DFT results

* half-Heusler NiMnSb (F-43m): GGA-PBE lattice constant a 5.910 Å, density 7.576 g/cm³, mean distance to the nearest neighbour 2.559 Å, shortest distance between two atoms 2.559 Å [experimental value: a = 5.927 Å (half-Heusler C1b), density = 7530 kg/m³ (C1_b half-Heusler)]
* TaMoN2 (P-6m2), Nb incorporated on the Ta sublattice, 1 in 9: GGA-PBEsol lattice constant a 2.893 Å, lattice constant c 5.686 Å, mean distance from the doped site to its 6 nearest neighbours 2.210 Å, change in volume per atom -0.039 %
* CrSiTe3, Ag incorporated on the Cr sublattice in a sheet, 1 in 6: r²SCAN lattice constant a 6.839 Å, height between the outermost atoms 3.598 Å, mean distance from the doped site to its 6 nearest neighbours 2.917 Å, change in area per atom 0.216 %
* CuAl7 (C2/m), Cd incorporated on the Al sublattice (site 1 of 4), 1 in 21: GGA-PBEsol lattice constant a 12.05 Å, lattice constant b 2.844 Å, lattice constant c 9.330 Å, mean distance from the doped site to its 12 nearest neighbours 2.855 Å, change in volume per atom 1.622 %
* CrMoN2 (P63/mmc): GGA-PBEsol lattice constant a 2.784 Å, lattice constant c 10.63 Å
* Ca2GeO4 (P2_1/c), Cl incorporated on the O sublattice (site 2 of 4), 1 in 16: GGA-PBEsol lattice constant a 5.934 Å, lattice constant b 8.562 Å, lattice constant c 9.220 Å, mean distance from the doped site to its nearest neighbour 2.630 Å, change in volume per atom 5.325 %
* RhCd2 (P4/mmm), Pd incorporated on the Rh sublattice, under -0.8% of biaxial strain in the (001) plane, 25% Pd: GGA-PBEsol lattice constant a 4.480 Å, lattice constant c 3.022 Å, mean distance from the doped site to its 10 nearest neighbours 2.774 Å, change in volume per atom 0.158 %
* M'-YTaO4 (P2/c), Zr substituting for Y, 1 in 4: GGA-PBE lattice constant a 5.105 Å, lattice constant b 5.486 Å, lattice constant c 5.287 Å, mean distance from the doped site to its 8 nearest neighbours 2.294 Å, change in volume per atom -2.079 %
* YCuAs2 (P4/nmm), Zn incorporated on the As sublattice (8-fold site), 1 in 16: GGA-PBEsol lattice constant a 3.862 Å, lattice constant c 9.699 Å, mean distance from the doped site to its 8 nearest neighbours 2.881 Å, change in volume per atom -0.159 %
* ordered GaP0.4As0.6 (R3m), C incorporated on the P sublattice (site 2 of 2), 1 in 8: GGA-PBEsol lattice constant a 3.898 Å, lattice constant c 48.05 Å, mean distance from the doped site to its 4 nearest neighbours 2.051 Å, change in volume per atom -2.432 %
* ordered SnS1.5Te0.5 (P3m1), As incorporated on the S sublattice (site 2 of 3), 1 in 12: r2SCAN+D3(BJ) lattice constant a 3.765 Å, lattice constant c 12.06 Å, mean distance from the doped site to its 3 nearest neighbours 2.674 Å, change in volume per atom -1.540 %
* YSc2InN4 (P4mm), Ti substituting for Sc (site 1 of 2), 1 in 8: GGA-PBEsol lattice constant a 3.256 Å, lattice constant c 9.275 Å, mean distance from the doped site to its 6 nearest neighbours 2.212 Å, change in volume per atom -0.935 %
* rock-salt BaSe (Fm-3m): GGA-PBE lattice constant a 6.658 Å, density 4.868 g/cm³, mean distance to the nearest neighbour 3.329 Å, mean distance from Se to its 6 nearest neighbours 3.329 Å [experimental value: a = 6.6 Å, density = 5.02 g/cm³ (B1)]
* wurtzite GaN, Fe incorporated on the Ga sublattice, 1 in 24: r²SCAN lattice constant a 3.185 Å, lattice constant c 5.185 Å, mean distance from the doped site to its 4 nearest neighbours 1.967 Å, change in volume per atom 0.166 %
* GeSi2N4 (Pm): GGA-PBE lattice constant a 7.785 Å, lattice constant b 2.984 Å, lattice constant c 7.814 Å
* BiSb3STe5 (Cm): PBE+D3(BJ) lattice constant a 15.04 Å, lattice constant b 4.187 Å, lattice constant c 9.738 Å, density 6.766 g/cm³, mean distance to the nearest neighbour 2.828 Å, β of the conventional cell 95.06 °